Simulation summary

## orthorhombic SrAg2GeS4 (space group I222, No. 23)
DFT (r2SCAN) results
50th-percentile optical transition energy: 5.886 eV

## rhombohedral BaAlGaB2O7 (space group R3, No. 146)
hybrid DFT (HSE06) results
50th-percentile optical transition energy: 13.41 eV

## monoclinic SrMg2Al2N4 (space group Cm, No. 8)
v2-sregTM results
50th-percentile optical transition energy: 7.043 eV

## tetragonal LiAg2PSe4 (space group I-42m, No. 121)
DFT (r2SCAN) results
50th-percentile optical transition energy: 4.665 eV
mixing energy relative to Li3PSe4 and Ag3PSe4 in the I-42m structure: 4.891 meV atom⁻¹

## monoclinic In4Al2P2Sb3As (space group Pm, No. 6)
hybrid DFT (HSE06) results
50th-percentile optical transition energy: 4.019 eV

## tetragonal iron trialuminide (space group P42/mnm, No. 136)
DFT-PBEsol results
50th-percentile optical transition energy: 2.608 eV

## SrIn2S4 (space group I422)
r²SCAN+D3(BJ) results
50th-percentile optical transition energy: 6.295 eV

## Cs2CdTiO4 (space group I-4)
DFT (r2SCAN) results
50th-percentile optical transition energy: 8.362 eV

## Na2Li2HfO4 (space group P-1)
mBEEF results
50th-percentile optical transition energy: 9.363 eV

## triclinic Ag4B4TeSSe6 (space group P1, No. 1)
GW (G0W0@PBE) results
50th-percentile optical transition energy: 5.457 eV

## triclinic Na4Li4HfSnO8 (space group P-1, No. 2)
mBEEF results
50th-percentile optical transition energy: 9.325 eV

## triclinic CsHg2TlTeSe3 (space group P1, No. 1)
CAM-B3LYP results
50th-percentile optical transition energy: 7.650 eV

## rhombohedral Al6N5P (space group R3, No. 146)
hybrid DFT (HSE06) results
50th-percentile optical transition energy: 8.736 eV

## Ge3Si3N8 (space group P-6), Hf substituting for Ge, 1 in 6
DFT-PBEsol results
50th-percentile optical transition energy: 8.416 eV

## monoclinic Mg3BeGe4P8 (space group C2, No. 5)
hybrid DFT (HSE06) results
50th-percentile optical transition energy: 5.417 eV
mixing energy relative to MgGeP2 and BeGeP2 in the I-42d structure: 42.07 meV atom⁻¹

## monoclinic Zn2SnSe2S2 (space group P2, No. 3)
HSEsol results
50th-percentile optical transition energy: 6.298 eV

## monoclinic Al2SeSTe (space group Cc, No. 9)
mBJ results
50th-percentile optical transition energy: 6.286 eV

## Li4Cl3Br (space group Pm-3m)
DFT-PBEsol results
50th-percentile optical transition energy: 9.507 eV

## monoclinic Sb4SeTe5 (space group P2/m, No. 10)
B3LYP results
50th-percentile optical transition energy: 2.407 eV

## orthorhombic Li5ReN4 (space group Pmmn, No. 59), technetium incorporated on the rhenium sublattice, 1-in-4 replacement
TASK results
50th-percentile optical transition energy: 6.872 eV

## orthorhombic Sc3InCr2O12 (space group Amm2, No. 38)
DD-r²SCANH results
50th-percentile optical transition energy: 7.715 eV

## Cd2Al8As7PS2 (space group Pm)
r²SCAN0 results
50th-percentile optical transition energy: 6.344 eV

## CdMg3ZnO5 (space group P1)
hybrid DFT (HSE06) results
50th-percentile optical transition energy: 10.13 eV

## cubic IrAsTe (space group P213, No. 198)
HLE16 results
50th-percentile optical transition energy: 2.708 eV

## orthorhombic SrScAgTe2Se (space group Cmc21, No. 36)
hybrid DFT (HSE06) results
50th-percentile optical transition energy: 4.646 eV

## Li5AgO4 (space group C2/m)
DFT (r2SCAN) results
50th-percentile optical transition energy: 4.362 eV

## monoclinic KAlS2 (space group C2/c, No. 15)
DFT-PBEsol results
50th-percentile optical transition energy: 6.963 eV

## orthorhombic strontium peroxide (space group Pnma, No. 62)
DFT-PBEsol results
50th-percentile optical transition energy: 9.479 eV

## orthorhombic zinc diphosphide (space group Pna21, No. 33)
B1WC results
50th-percentile optical transition energy: 5.527 eV

## monoclinic Y2Ag2ZrTiS8 (space group C2/m, No. 12)
DFT-PBEsol results
50th-percentile optical transition energy: 2.475 eV
mixing energy relative to YAgZrS4 and YAgTiS4 in the Imma structure: 3.344 meV atom⁻¹

## monoclinic WMoSTe3 (space group P21/m, No. 11)
rev-vdW-DF2 results
50th-percentile optical transition energy: 3.165 eV
hole effective mass mh* harmonically averaged over directions: 1.912 m_e

## monoclinic LaYSc2O8 (space group Cm, No. 8)
DFT-PBEsol results
50th-percentile optical transition energy: 7.790 eV
mixing energy relative to YScO4 and LaScO4 in the Cm structure: 12.37 meV atom⁻¹